Calculated properties

Formula  Case  Method  C$_Q$(⁶⁷Zn) [MHz]  Voronoi spin population of the atom [electrons]
O1 Zn1  Cu incorporated on the Zn sublattice paired with S incorporated on the O sublattice, charge 0, spin 1/2, about Cs symmetry, nucleus: Zn with 3 O at 1.96 Å and 1 S at 2.25 Å, 3.66 Å from the atom with the most spin, mean of 2 alike  PBEsol on HSE06 geometries  8.73  0.006